Calculated properties

crystal & space group & case & theory & remark & result \\
\hline
Al2Cs2Br3Cl3 & Fmm2, #42 & - & DFT (PBEsol) & - & harmonic average of the effective mass of holes over crystal directions 0.678 m_0 \\
Y3Mn13B2 & C222 & - & DFT (PBE) & - & V/N 14 Å^3/atom \\
Au7LiO4 & C2/m, #12 & - & mBJ & - & harmonic average of the effective mass of holes over crystal directions 0.374 m_0 \\
MgZn3O4 & R3m & -2% uniaxial strain along [1-100] & DFT (PBEsol) & doubtful: the differences between the cells may be largely numerical noise or rounding & m_e* 0.18 m_0 \\
ordered InP0.25As0.75 & Pmm2, #25 & - & DFT (r2SCAN) & - & polycrystalline transverse sound velocity 2.386 km/s; elastic Debye temperature θ_D 261.6 K \\
TiZrN2O & Cm, #8 & - & DFT (PBE) & - & harmonic average of the effective mass of holes over crystal directions 0.862 m_0 \\
antiperovskite GaFe3C & - & - & DFT (PBE) & - & V/N 11 Å^3/atom \\
CrNiSb & P-62m & +0.5% biaxial strain in the (0001) plane & DFT (PBEsol) & - & net magnetization 1.0 μ_B/atom \\